## Ag₃YCa₅ (space group Amm2, no. 38)
HSE06 results
remark: doubtful: it includes the strain energy of another functional's geometry
excess enthalpy over a mechanical mixture of P6̄2m Ca₂Ag and P6̄2m Y₂Ag: 46.75 meV atom⁻¹